Simulation summary

Cs$_2$AsTe$_3$ (P2$_1$/c, No. 14), V$_{As}$[0] center, 24-atom cell, from the pure elements; DFT-r2SCAN; formation enthalpy 0.7 eV